Computed values

Within SevenNet-l3i5 (machine-learned potential), Al2 Ga2 Yb1 in No. 139 is found to have a VRH shear modulus G of 7.63 GPa, a Young's modulus (Voigt–Reuss–Hill average) of 21.88 GPa, an elastic stiffness coefficient c11 of 76.89 GPa, an elastic stiffness coefficient c12 of 36.96 GPa, an elastic stiffness coefficient c13 of 45.71 GPa and an elastic stiffness coefficient c33 of 88.80 GPa.

Within PBEsol, Cu1 Ga1 O1 Te1 in No. 129 is found to have a volume per atom of 16.3 Å^3/atom.